DFT results

The point defect Fe_{i} in zincblende SeZn (q = +1, 3 unpaired spins) was studied in PBEsol, where its on-site force constant of Fe (softest direction) equals 2.6 eV/Å², its on-site force constant of Fe (intermediate direction) equals 2.6 eV/Å² and its on-site force constant of Fe (stiffest direction) equals 3.6 eV/Å². Within PBEsol, the point defect Fe_{Sn} in tetragonal rutile O2Sn (q = -1, 5 unpaired spins) is found to have an on-site force constant of Fe (softest direction) of 8.8 eV/Å², an on-site force constant of Fe (intermediate direction) of 10.3 eV/Å² and an on-site force constant of Fe (stiffest direction) of 15.7 eV/Å².